First-principles data

atomic H adsorbed on Si-terminated MnP-type RhSi(011) (axes b < a < c) precovered with 15.2 H per nm² (1.58 nm² cell) was studied in rev-vdW-DF2, where its shortest bond from adsorbate H to surface Rh equals 1.59 Å.